We ran GGA-PBEsol on TiAl2NbCo8 in P3m1, No. 156 and found that its average DOS within approximately ±0.4 eV of the Fermi level is 1.179 states/eV per atom, its spin polarization near the Fermi level is -20.30 % and its maximum site-projected spin moment is 0.707 Bohr magnetons.
When K2NiF4-type Sr2ZrO4 (under uniaxial strain of +1% in the [110] direction, other dimensions fixed) is calculated with r2SCAN meta-GGA, the ΔE vs. the undeformed cell is 0.869 meV/atom and the uniaxial stress σ (positive in tension) is 2.074 GPa.